* SnYMg2N (P4/mmm, no. 123), neutral Mg-on-Y antisite defect (Mg_Y), 30-atom cell, μi = μi(pure element): r²SCAN+SOC (remark: doubtful: it includes the strain energy of another functional's geometry) defect formation enthalpy ΔHf 2.1 eV